## T-yttrium niobate(101) slab, film thickness 9.3 Å
hybrid DFT (HSE06) results
specific surface energy: 1.09 J/m2

## NbRu3Si2 (space group P4/mmm), Mo substituting for Nb, 1 in 4
DFT (PBEsol) results
density of states N(E) averaged over approximately EF ± 0.4 eV: 0.544 states/eV per atom

## Ti3Ir (space group Fm-3m), neutral point defect v_Ti (next to 8 Ti), 32-site supercell, μ_Ir at the Ir-rich limit
r2SCAN+rVV10 results
energy of formation: -0.24 eV

## ordered Li2BeSn0.5Ge0.5 (space group P-4m2)
HSEsol results
remark: doubtful: it includes the strain energy of another functional's geometry
formation energy referenced to the F-43m phases of Li2BeSn and Li2BeGe: 13.07 meV per atom

## TaSi(001) slab (space group P2_13), film thickness 10.0 Å
DFT (PBEsol) results
workfunction: 4.16 eV

## L12 TaRh3, point defect Pd_Ta, 1 of 8 replaced
DFT (r2SCAN) results
density of states N(E) averaged over approximately EF ± 0.4 eV: 0.760 states/eV per atom

## Ba2SrAl2As4 (space group C2/m)
PET-OMat-S (machine-learned potential) results
remark: without LO-TO splitting
highest phonon wavenumber at q = 0 (without LO–TO splitting): 352 cm^-1

## Cr3N2 (space group R-3c)
hybrid DFT (HSE06) results
calculated band-gap energy: 0.00 eV

## Mg5Ga4Al4(100) slab (space group I4/m), film thickness 7.7 Å
BEEF-vdW results
workfunction: 3.97 eV

## SrRuSi2 (space group P21/m)
r2SCAN+rVV10 results
average volume per atom: 19.1 A^3/atom

## Sn2Ge5 (space group P1), neutral Ge-on-Sn antisite (site 2 of 4), 28-atom cell, Sn-rich
hybrid DFT (HSE06) results
remark: doubtful: it includes the strain energy of another functional's geometry
energy of formation: -0.11 eV

## BaZrWN4 (space group P2_1/m), neutral point defect v_Zr, 28-site supercell, all Δμ = 0 relative to the elemental phases
DFT (PBEsol) results
remark: doubtful: the cell isn't fully relaxed
energy of formation: 10.00 eV

## Pd8In (space group I4/mmm), (110) surface, 11.8 Å film
DFT (PBEsol) results
specific surface energy: 1.88 J/m2

## CsMgAgS2 (space group Cmme), neutral S-on-Ag antisite, 30-atom cell
TASK results
M_tot per cell: 0.997 μB
highest spin moment of any atom: 0.300 μB

## SrMgAl2Si2 (space group P-3m1)
vdW-DF2 results
calculated band-gap energy: 0.00 eV

## GaAl2As3 (space group Pmn21), (100) surface, 12.1 Å film
DFT (PBEsol) results
EA: 4.31 eV

## CaNiSi3 (space group I4mm)
DFT (PBEsol) results
density of states N(E) averaged over approximately EF ± 0.2 eV: 0.285 states/eV per atom
Hill-averaged shear modulus GH: 57.33 GPa
E_VRH: 145.8 GPa
C11: 160.9 GPa
C12: 68.80 GPa
C13: 77.86 GPa

## Cd3In2GeO8 (space group P1), point defect Ga_Cd (site 1 of 3), 1 of 6 replaced
PET-MAD-S 1.6 (machine-learned potential) results
substitutional energy: -2.15 eV

## AgCu5Zn4(101) slab (space group P4/mmm), film thickness 8.6 Å
HSE12s results
remark: doubtful: the k-mesh, or the interpolation on it, may be too coarse
density of states N(E) averaged over approximately EF ± 0.2 eV: 0.226 states/eV per atom

## V2WFe (space group Fm-3m), neutral point defect Va_W, 32-site supercell, all Δμ = 0 relative to the elemental phases
DFT (r2SCAN) results
energy of formation: 1.70 eV

## Sc5As3 (space group P63/mcm), neutral Sc vacancy (8-fold site), 48-atom cell, Sc-rich
r2SCAN+SOC results
remark: doubtful: it includes the strain energy of another functional's geometry
energy of formation: 0.70 eV

## Ba2ZnAgPb2 (space group C2/m)
SevenNet-l3i5 (machine-learned potential) results
average volume per atom: 34.5 A^3/atom

## Ni9Si2Sb (space group P4/mmm), neutral point defect Sb_Ni (site 4 of 4), cell size N_atoms = 48
hybrid DFT (HSE06) results
density of states N(E) averaged over approximately EF ± 0.4 eV: 0.397 states/eV per atom

## Sr8Ca(101) slab (space group I4/mmm), film thickness 10.6 Å
hybrid DFT (HSE06) results
calculated band-gap energy: 0.00 eV

## ordered Ba0.5Sr1.5PdAg3Ga4 (space group Fmm2)
r2SCAN+SOC results
density of states N(E) averaged over approximately EF ± 0.4 eV: 0.488 states/eV per atom

## VFe4S4 (space group I4/m)
DFT (PBEsol) results
magnetic moment: 0.39 μB/atom

## Pt2Ag, slab cut parallel to the (11-20) plane, ~12 Å slab cut parallel to the {110} planes of the cubic parent structure
hybrid DFT (HSE06) results
calculated band-gap energy: 0.00 eV

## TiCuGeSi(101) slab (space group P4/nmm), film thickness 10.0 Å
DFT (PBEsol) results
workfunction: 5.00 eV

## TaTi4WRu6 (space group Imm2)
DFT (r2SCAN) results
mass per unit volume: 10.95 g/cm3
nearest-neighbor distance averaged over all atoms: 2.640 Å
a: 4.338 Å
b-axis lattice constant: 6.236 Å
c: 13.04 Å
average distance between Ta and its 8 nearest neighbours: 2.667 Å

## rock-salt cadmium oxide(001) slab, film thickness 11.8 Å
DFT (PBEsol) results
optical absorption of the free-standing film at λ = 589 nm: 6.400 %
optical absorption of the free-standing film at λ = 193 nm: 15.67 %

## CaAl2S2Se2 (space group Cccm), neutral point defect Al_i, cell size N_atoms = 56
DFT (r2SCAN) results
remark: doubtful
highest spin moment of any atom: 0.330 μB

## Mg2Ir5ZnB2 (space group P4/mbm), neutral point defect Ir_Zn, cell size N_atoms = 40
DFT (r2SCAN) results
density of states N(E) averaged over approximately EF ± 0.4 eV: 0.375 states/eV per atom